- 4H-silver in P63/mmc, hexagonal, ε_[1-100] = +0.75%, uniaxial: PBEsol density of states within about 0.2 eV of the Fermi level 0.273 states/eV per atom, mean Fermi velocity 13.53 10⁵ m/s, energy relative to the unstrained cell 0.307 meV/atom, uniaxial stress, positive in tension 0.788 GPa
- C2 Ge2 Pb1 Si3 in Amm2, orthorhombic, at p = 10 GPa: GFN1-xTB (tight binding) density of states within about 0.2 eV of the Fermi level 0.166 states/eV per atom
- B2 C2 In1 Na1 in P-3m1, trigonal, at p = 1.5 GPa: PBEsol density of states within about 0.2 eV of the Fermi level 0.238 states/eV per atom
- Au1 Ni1 Pd1 Sn1 in P3m1, trigonal, biaxially strained by -2.4% in the (11-20) plane: PBE density of states within about 0.2 eV of the Fermi level 0.529 states/eV per atom, mean Fermi velocity 4.610 10⁵ m/s, energy relative to the unstrained cell 5.320 meV/atom, mean in-plane stress, positive in tension -2.121 GPa
- Ir1 Nb1 in P4/mmm, tetragonal: revPBE density of states within about 0.2 eV of the Fermi level 0.846 states/eV per atom, mean Fermi velocity 6.000 10⁵ m/s
- Cu1 Ni1 Ti1 W1 in P4mm, tetragonal: LDA density of states within about 0.2 eV of the Fermi level 0.746 states/eV per atom, mean Fermi velocity 2.605 10⁵ m/s
- Co3 Fe4 Pd1 in Im-3m, cubic, uniaxial ε_[111] = +3%, ε_⊥ = 0: LDA density of states within about 0.2 eV of the Fermi level 1.206 states/eV per atom, spin polarisation near the Fermi level -75.12 %, largest spin moment on one atom 2.660 μB, energy relative to the unstrained cell 11.69 meV/atom, uniaxial stress, positive in tension 10.87 GPa
- iridium oxide, two-dimensional crystal: r2SCAN+SOC density of states within about 0.2 eV of the Fermi level 0.922 states/eV per atom